Simulation summary

An O atom (bonded to 4 In; 3.67 Å from the defect) at an O vacancy holding one H (charge -1; as H on metal; the missing O was bonded to 2 Ga and 1 Zn; nearest metals In at 2.0 Å, In at 2.1 Å, In at 2.4 Å, Ga at 2.8 Å and Ga at 3.5 Å) in amorphous form of InGaZnO4 was studied in DFT-r2SCAN (remark: not checked against measurements; a learned potential made the glass; it may ionize in a larger cell; metals trap two of the electrons, and in HSE06 such forms are almost never as stable as charge +1; without the cell's charged background, about 0.2 eV higher per unit of positive charge; with the core hole its sign may differ), where its initial-state O 1s binding-energy shift (relative to its element's mean in the defect-free film) equals 0.14 eV and its initial-state O 1s binding-energy shift (relative to the same atom without the defect) equals 0.13 eV.
Within rev-vdW-DF2//r2SCAN+rVV10, PH3 adsorbed on amorphous SiO2 with 4.1 Si-CH3 per nm² (coverage 0.69 per nm², intact) (remark: not checked against measurements; one small patch, and a learned potential made the glass) is found to have an adsorption energy (negative if bound) of -0.31 eV.